Calculated properties

Crystal; Symmetry; Theory; Remark; Nb₂AuC–Nb₂SnC mixing energy (P63/mmc endmembers as reference) [meV per atom]
Nb₄SnAuC₂; C2/m, No. 12; PET-OMat-S (machine-learned potential); doubtful: the cell and its end members may not have kept one structure; -34.95